DFT results

Compound	Space group	Case	Functional	Density of states N(E) averaged over approximately E_F ± 0.4 eV [states/eV per atom]
PtTa2S6	C2/m	Se_S center (site 2 of 3), 1 in 18	rVV10	0.134
Nb2WMo4	R3m	-	HISS	0.366
HfNi2ZnAl4	I4/mmm	-	HSEsol	0.291
ordered Ge2.5Si1.5C3	Cm	-	r²SCAN	0.101
AgCu2GaS4	Pmn21	-	GGA-PBEsol	0.616
Pt2CuAl2	P4/mbm	V_Cu^{×} center, 30-atom cell	AM05	0.246
TiNbC	R3m	-	r²SCAN	0.669
Ta2V3Ni	R-3m	-	optB88-vdW	1.147